Simulation summary

## Mg-Ti-Hg compound Mg₈TiHg₇ (P4mm)
DFT-r2SCAN results
formation energy per atom: -0.17 eV/atom

## scandium indium hafnium nitride Sc₃InHfN₅ (R3m)
DFT-r2SCAN results
formation energy per atom: -1.69 eV/atom

## Cs₃Li₂SiAs₃ (C2/m)
optB86b-vdW results
formation energy per atom: -0.60 eV/atom

## LaYI₃Br₃ (R3)
DFT-HSE06 results
formation energy per atom: -1.92 eV/atom

## gallium selenide GaSe (C2/c)
r2SCAN+rVV10 results
formation energy per atom: -0.44 eV/atom
expt.: GaSe (phase not stated): formation enthalpy -35 kcal/mol (298 K, combustion calorimetry)

## silver iridium oxide Ag₂Ir₃O₉ (I23)
DFT-r2SCAN results
formation energy per atom: -0.58 eV/atom

## Ca-Zr-Bi compound CaZrBi₂ (P3̄m1)
r2SCAN+rVV10 results
formation energy per atom: -0.72 eV/atom

## gallium aluminum oxide GaAl₃O₆ (Ia3̄)
DFT-HSE06 results
formation energy per atom: -2.80 eV/atom